Compound; Symmetry; Theory; Result
K2Pb(SO4)2; R-3m; DFT-r2SCAN; "K-site V_zz -0.37 ×10²¹ V/m²; (V_xx − V_yy)/V_zz at the K site 0.00; modulus of the potassium nuclear quadrupole coupling e²Qq/h 0.536 MHz; max. NQR freq. (K) 0.268 MHz; Pb-site V_zz -15.9 ×10²¹ V/m²; (V_xx − V_yy)/V_zz at the Pb site 0.00"
TlS3Br; P-1; r²SCAN + SOC; r2SCAN+SOC band gap 1.79 eV
AlZnRhNi; F-43m; DFT-r2SCAN; volume per atom 12.5 Å^3/atom
MgAu2Zn4; P42/mnm; DFT-r2SCAN; "volume-normalized absorption cross section of a small nanosphere in water (400–700 nm) 13 μm²/μm³; volume-normalized absorption cross section of a small nanosphere in water (700–1350 nm) 3.0 μm²/μm³"
Y2IrGe2; C2/m; DFT-r2SCAN; calculated E_g 0.00 eV
TcNiF6; R-3; r²SCAN+U; "modulus of the technetium nuclear quadrupole coupling e²Qq/h 2.14 MHz; max. NQR freq. (Tc) 0.356 MHz; F-site V_zz 13.3 ×10²¹ V/m²; (V_xx − V_yy)/V_zz at the F site 0.27"
Ga2AuCs; Cmcm; DFT-r2SCAN; "interband part of Im ε(ω) at a photon energy of 3 eV 11; interband part of Im ε(ω) at a photon energy of 5 eV 3.8"
Na2BaHfF8; P2/m; DFT-r2SCAN; "closest Hf–F contact distance 2.01 Å; closest Na–F contact distance 2.28 Å; closest Ba–F contact distance 2.54 Å"
Sn12CaSr3; P4/mmm; DFT-r2SCAN; "ħω_p 4.44 eV; root-mean-square Fermi velocity 9.16 ×10⁵ m/s; figure of merit ρ_0λ 24.7 ×10⁻¹⁶ Ω m²; smallest intraband plasma frequency 4.43 eV; largest principal plasma frequency 4.46 eV; product of resistivity and electron mean free path along the most favourable axis 24.7 ×10⁻¹⁶ Ω m²"
NdI3O9; P2_1/c; r²SCAN shifted to the HSE06 gap; "refractive index for 589 nm light polarised parallel to the b-axis 2.01; refractive index at 5° from [001] at a wavelength of 589 nm 2.05; refractive index at 589 nm nearly parallel to a* 2.12"
NbO2; I4_1/amd; DFT-r2SCAN; "bare conduction-electron plasma energy E_p 5.03 eV; lowest unscreened intraband plasma energy over electric-field directions 2.02 eV; lowest bulk plasmon energy 2.66 eV; transparency bandwidth above the plasmon resonance 1.28 eV; solar absorptance of an opaque sample 39 %; light transmittance τ_v of a 10 nm layer 57 %"
Pd5S2; C2/c; DFT-r2SCAN; "interband part of Im ε(ω) at a photon energy of 0.5 eV 80; interband part of Im ε(ω) at a photon energy of 0.75 eV 53; interband part of Im ε(ω) at a photon energy of 1 eV 34; interband part of Im ε(ω) at a photon energy of 1.25 eV 26; interband part of Im ε(ω) at a photon energy of 1.5 eV 20; interband part of Im ε(ω) at a photon energy of 2 eV 12"
SnAg2Mg3; P4/mmm; DFT-r2SCAN; "reflectance at 450 nm 77 %; reflectance at 550 nm 84 %; reflectance at 633 nm 85 %; reflectance at 650 nm 84 %"
PtO; P4_2/mmc; DFT-r2SCAN; "B/G ratio 4.65; longitudinal sound velocity 4.47 km s⁻¹; sound velocity v_T (shear mode) 1.83 km s⁻¹; Debye velocity 2.07 km s⁻¹; Debye temperature 262 K; minimum lattice thermal conductivity κ_min 0.82 W/m·K"
GaIrYLa; Amm2; DFT-r2SCAN; "5d orbital population per Ir atom (occupied states) 8.1; normalized first moment of the occupied Ir 5d projected density of states about E_F -2.47 eV; 4s orbital population per Ga atom (occupied states) 1.2; normalized first moment of the occupied Ga 4s projected density of states about E_F -6.60 eV; 4p orbital population per Ga atom (occupied states) 2.4; normalized first moment of the occupied Ga 4p projected density of states about E_F -2.12 eV"
NiZnTl2F6; P4/mmm; r²SCAN+U; "Tl-site V_zz 0.30 ×10²¹ V/m²; (V_xx − V_yy)/V_zz at the Tl site 0.68; Zn-site V_zz -0.44 ×10²¹ V/m²; (V_xx − V_yy)/V_zz at the Zn site 0.00; modulus of the zinc nuclear quadrupole coupling e²Qq/h 1.30 MHz; max. NQR freq. (Zn) 0.389 MHz"
GdFeO3-type MnBiO3; -; r²SCAN+U; "elastic stiffness C11 220 GPa; elastic stiffness C12 132 GPa; elastic stiffness C13 88.5 GPa; elastic stiffness C22 246 GPa; elastic stiffness C23 124 GPa; elastic stiffness C33 213 GPa"
SnY8Ge3Te4; R-3m; r²SCAN+rVV10; "interband part of Im ε(ω) at a photon energy of 0.5 eV 11; interband part of Im ε(ω) at a photon energy of 0.75 eV 10; interband part of Im ε(ω) at a photon energy of 1 eV 13; interband part of Im ε(ω) at a photon energy of 1.25 eV 14; interband part of Im ε(ω) at a photon energy of 1.5 eV 14; interband part of Im ε(ω) at a photon energy of 2 eV 11"
ZrScTe4; P2/m; r²SCAN+rVV10; bulk modulus 30 GPa
CdFr2S2; Ibam; DFT-HSE06; "calculated direct gap E_g^dir 2.97 eV; calculated E_g^SOC 2.85 eV; calculated minimum direct band gap with spin-orbit coupling 2.91 eV"
In2IrMg3La3; P-62m; DFT-r2SCAN; "5d orbital population per La atom (occupied states) 2.3; normalized first moment of the occupied La 5d projected density of states about E_F -1.64 eV; 4f orbital population per La atom (occupied states) 0.2; normalized first moment of the occupied La 4f projected density of states about E_F -1.40 eV; 5d orbital population per Ir atom (occupied states) 8.2; normalized first moment of the occupied Ir 5d projected density of states about E_F -2.44 eV"
K2Na2IO6; C2/m; r²SCAN shifted to the HSE06 gap; "direct absorption edge (α = 10 μm⁻¹) 1.32 eV; ideal solar cell efficiency for a 0.5 μm thick absorber with direct absorption only 18.8 %"
Ga3IrRh2Hf3; P-62m; DFT-r2SCAN; "closest Ir–Ga contact distance 2.60 Å; closest Rh–Ga contact distance 2.66 Å; closest Hf–Rh contact distance 2.78 Å"
Pd2Y6N; P2_1/c; DFT-r2SCAN; magnetization M 0.09 μB per atom